DFT results

amorphous InGaZnO4 (cooled at 270 K/ps), O atom (neighbours Zn at 1.90 Å (which has 4 O), Zn at 1.95 Å (4 O), In at 2.09 Å (5 O), Zn at 2.09 Å (5 O); 3.29 Å from the defect) at an O vacancy (charge 0; the missing O was bonded to 1 In, 1 Ga and 1 Zn; nearest metals Ga at 1.6 Å, In at 2.4 Å, Zn at 2.5 Å, Zn at 2.8 Å and In at 3.0 Å) by HSE06 ΔSCF on r2SCAN geometries (remark: not checked against measurements; a learned potential made the glass; it may ionize in a larger cell) → O 1s core-level binding energy shift relative to the O average in the defect-free film -0.50 eV
α-cristobalite SiO2(101) surface with 4.9 single silanol groups per nm², O atom (in C2H8GaHfO3; bonded to H, Hf and Ga) of the adsorbed product of the step Hf-O-H* + GaMe3 → Hf-O-GaMe2* + CH4 (earlier: HfCl4 binds at O-H and loses Cl as HCl, then H2O replaces the grafted group's Cl with OH, releasing HCl (three times)), adsorbate coverage of 0.61 per nm² by HSE06 ΔSCF on r2SCAN+rVV10 geometries (remark: not checked against measurements; the product may have lower forms) → O 1s CLS relative to O coordinated to 2 H in an isolated H2O molecule -1.64 eV